compound  symmetry  case  functional  remark  result
non-crystalline In–Ga–Zn oxide with [In]:[Ga]:[Zn] = 1:1:2  -  O atom (bonded to 1 Ga and 2 Zn; to 1 In, 1 Ga and 2 Zn without the defect; 3.27 Å from the defect) at an O vacancy (charge +2; the missing O was bonded to 1 In, 1 Ga and 2 Zn; nearest metals Zn at 2.4 Å, In at 2.4 Å, Zn at 2.6 Å, Ga at 2.8 Å and Ga at 3.6 Å)  r2SCAN  such values missed their lab check; a learned potential made the glass; includes a lasting rearrangement of the glass; the sign means little, as η is near 1  quadrupole coupling C_Q of ¹⁷O 4.54 MHz; field-gradient asymmetry η 0.92
unimolecular gas-phase decomposition of SnF(OH)3 to SnF(OH)2 + OH  -  -  ωB97M-V//ωB97X-D3(BJ)  not checked against measurements  bond dissociation energy at 0 K 3.68 eV
gaseous MoF5(SH)  -  name: pentafluoro(sulfanyl)molybdenum  binary-encounter-Bethe (BEB) theory on Hartree-Fock orbitals with an ωB97M-V threshold  not checked against measurements; Hartree-Fock's electronic state may differ from DFT's  total electron-impact ionization cross section at 100 eV 10.9 Å²; total electron-impact ionization cross section at 200 eV 9.86 Å²; total electron-impact ionization cross section at 500 eV 6.45 Å²; total electron-impact ionization cross section at 1000 eV 4.10 Å²
Yb-substituted Pbca Hf0.5Zr0.5O2 (antipolar orthorhombic), Yb/(all cations) = 6.25%, compensating O vacancy site fraction = 1.56%  -  stress-free, one quasi-random Hf15Zr15Yb2O63 cell  r²SCAN+rVV10  -  volume per cation site 33.56 Å³
N at the symmetric Σ17 [001] tilt grain boundary with (530) boundary plane in bcc Mo  -  one solute atom per 0.87 nm²  r2SCAN  not checked against measurements  free-surface segregation energy from an interstitial site in bulk Mo (negative if bound) (solute at its most stable site on either fracture surface) -2.77 eV
Th2S3-type Ti2O3  Pnma  -  rev-vdW-DF2  not checked against measurements  harmonic free energy of formation at 200 °C (from solid Ti and O2 gas at 1 bar) -2.783 eV/atom; harmonic free energy of formation at 300 °C (from solid Ti and O2 gas at 1 bar) -2.722 eV/atom; harmonic free energy of formation at 400 °C (from solid Ti and O2 gas at 1 bar) -2.661 eV/atom
Ga2O3 with an amorphous structure  -  O vacancy holding two H (charge +2)  r2SCAN  not checked against measurements; a learned potential made the glass; without the cell's charged background, about 0.2 eV higher per unit of positive charge; with the core hole its sign may differ  initial-state O 1s binding-energy shift (averaged over the O other than a hydroxyl's within 4 Å of the defect, relative to the same atoms without it, mean over 4 sites) 0.23 eV; initial-state O 1s binding-energy shift (averaged over the O other than a hydroxyl's within 4 Å of the defect, relative to the same atoms without it, lowest of 4 sites) 0.14 eV; initial-state O 1s binding-energy shift (averaged over the O other than a hydroxyl's within 4 Å of the defect, relative to the same atoms without it, highest of 4 sites) 0.28 eV
NaBa2O  Cmme  r2SCAN structure, axes a < c < b  r²SCAN with spin–orbit coupling + Boltzmann transport with a constant relaxation time  the same calculation in r2SCAN missed its lab check on Hall coefficients for a constant mean free path; without dispersion, so weakly bound layers or chains may lie too far apart  ordinary weak-field Hall coefficient at 295 K (negative if electron-like) (field along a) 5.81 ×10⁻¹⁰ m³/C; ordinary weak-field Hall coefficient at 295 K (negative if electron-like) (field along b) -6.81 ×10⁻¹⁰ m³/C; ordinary weak-field Hall coefficient at 295 K (negative if electron-like) (field along c) -6.46 ×10⁻¹⁰ m³/C; ordinary weak-field Hall coefficient at 295 K (negative if electron-like) (averaged over directions) -2.49 ×10⁻¹⁰ m³/C
SiH2Cl2 adsorbed on Si(100)-(2×1), with one NH2 and one H on each dimer, and every NH2 on the same side of the row  -  coverage 0.85 per nm², intact  r²SCAN+rVV10  at best metastable, as a reacted form is lower in r2SCAN+rVV10  deformation energy of the surface 0.26 eV; deformation energy of the adsorbate 0.73 eV; interaction energy of the deformed adsorbate and surface -1.47 eV; nonlocal dispersion term of the adsorption energy -0.29 eV; zero-point energy change on adsorption 0.03 eV; highest harmonic wavenumber of the adsorbate 2219 cm-1
coincidence interface of Al3Sc(111) with Ta-terminated WC-type TaN(0001)  -  matched at 1:4 surface cells, rotated by 0°, TaN strained by -1.6% and -1.6%  RPBE  not checked against measurements; an idealized interface; its electronic or magnetic state is unsure  work of cleaving inside the Al3Sc, leaving its interfacial layer attached 2.33 J/m²
splitting of chemisorbed CHNH2 into adsorbed CNH2 and a hydrogen adatom on Si-terminated C54-type TiSi2(111)  -  -  harmonic transition-state theory on rev-vdW-DF2  this method missed its lab check on barriers  log10 of the forward rate constant in s⁻¹ (200 °C) 6.0; log10 of the forward rate constant in s⁻¹ (300 °C) 7.3; log10 of the forward rate constant in s⁻¹ (400 °C) 8.3; log10 of the backward rate constant in s⁻¹ (300 °C, per site at unit coverages) 9.1
aqueous [TaF2(OH)4]⁻  -  octahedral, singlet  B3LYP-D4/C-PCM with 12 explicit outer waters  -  mean bond length from Ta to F 1.974 Å; mean bond length from Ta to hydroxide 1.984 Å; number of hydrogen bonds donated to the outer waters 3; number of hydrogen bonds accepted from the outer waters 6
reaction of the F⁻ anion with Sn(OH)3–OSn(OH)3 (model compound for SnO2) that cleaves the Sn–O linkage in water  -  3 further explicit waters, etchant at 1 mol/L, a path on which the metal first binds the new group  ωB97M-V/C-PCM//B3LYP-D4  this method missed its lab check; another path, with a much lower barrier, may be taken instead; the metal has fewer neighbors than in many solids, so may react far more easily than its film; the metal may hold too few waters; ωB97M-V's barriers on metals are below measured ones; forms with a further bridge, which can be much lower, were left out  Gibbs energy barrier at 25 °C (largest rise from the reactants or any minimum reached first) 42.6 kJ/mol; log10 of the Eyring rate per bond in s⁻¹ (25 °C, 1 mol/L of etchant) 5.3
amorphous In-Ga-Zn oxide (In:Ga:Zn = 4:1:1)  -  O atom (neighbours Ga at 2.05 Å (which has 5 O), In at 2.11 Å (5 O), In at 2.24 Å (6 O), In at 2.29 Å (6 O)), defect-free, quenched sample 1  r2SCAN  not checked against measurements; a learned potential made the glass  initial-state O 1s binding-energy shift (relative to its element's mean in the defect-free film) 0.21 eV
gas-phase dissociative ionization e⁻ + AlMeI → AlMe⁺ + I + 2 e⁻  -  -  r²SCAN-D4//ωB97X-D3(BJ)  not checked against measurements  thermochemical threshold energy at 0 K 10.06 eV
non-crystalline In–Ga–Zn oxide with [In]:[Ga]:[Zn] = 2:1:1  -  O atom (bonded to 2 In and 2 Zn; 3.39 Å from the defect) at an O vacancy holding one H (charge -1; as H on metal; the missing O was bonded to 1 Ga and 2 Zn; nearest metals Zn at 1.6 Å, Ga at 1.6 Å, Zn at 2.2 Å, Zn at 2.6 Å and In at 3.3 Å)  HSE06 on r²SCAN geometries  such values missed their lab check; a learned potential made the glass; the structure isn't a minimum in HSE06; it may ionize in a larger cell; metals trap two of the electrons, and in HSE06 such forms are almost never as stable as charge +1  quadrupole coupling C_Q of ¹⁷O 2.05 MHz